First-principles data

DFT-r2SCAN run on SnGe2 [C2/m] finished: DOS near EF (about ±0.4 eV) = 0.069 states/eV per atom
DFT-r2SCAN run on Ti-Rh-Mn-Co compound Ti6Rh2Mn3Co [I4mm] finished: DOS near EF (about ±0.4 eV) = 0.476 states/eV per atom, G_Hill = 93.08 GPa, Young's modulus E in the Hill approximation = 241.9 GPa, highest phonon frequency at q = 0 for the cell used in the calculation = 363.2 cm^-1, formation energy referenced to the P4/mmm phases of Ti3RhCo2 and Ti3RhMn2 = -6.033 meV/atom, Voigt-Reuss-Hill Poisson ratio ν_VRH = 0.299
HISS+SOC run on Ba-Na-Cd-In compound Ba6NaCd2In3 [Immm], -1% biaxial strain parallel to (010) finished: DOS near EF (about ±0.4 eV) = 0.697 states/eV per atom, E_strain = 0.623 meV/atom, direction-averaged in-plane stress σip (positive for tension) = -0.310 GPa
WC run on Ni-Pt-Cu-Ga compound NiPt2Cu2Ga [P2/m] finished: DOS near EF (about ±0.4 eV) = 0.536 states/eV per atom